Computed values

## H at an interstitial site in amorphous InGaZnO4 formed by cooling at 3 K/ps, 168-atom sample no. 1
r2SCAN results
remark: a learned potential made the glass; not checked against measurements; the RPA puts such levels lower in energy
(+1/-1) transition level below the conduction band minimum (most stable site for each charge state, hydride only for charge -1): -1.09 eV
CTL (+1/-1) depth from the CBM, most stable site at each charge: -0.81 eV

## AlCl3 adsorbed on α-cristobalite SiO2(101) with 2.4 –OSi(CH3)3 and 2.4 –OH per nm², coverage 0.61 per nm², intact
r²SCAN+rVV10 results
remark: distant slab atoms move, so it may depend on the cell's size; one of several forms of this termination
closest bonding distance of adsorbate Al to surface O: 1.89 angstrom
smallest H-acceptor separation among surface-donated O-H···Cl hydrogen bonds: 2.52 angstrom
largest change in Al-Cl bond length on adsorption: 0.056 angstrom